Simulation summary

formula, symmetry, case, theory, remark, result
LuAuO2, No. 194, using the ScAuO2 cell parameters, HSE06, -, mean distance from the Lu site to its 6 nearest neighbours 2.148 Å
MoTi3C2Si2, No. 25, -, HISS, -, density of states within about 0.2 eV of the Fermi level 0.295 states/eV per atom
CoCuPd8, No. 65, at 6 gigapascals, SevenNet-0 (machine-learned potential), without LO-TO splitting, top optical phonon 234 cm-1
TiNi4Ga, No. 65, using the ScNi4Ga cell parameters, r²SCAN, -, theoretical band gap 0.00 eV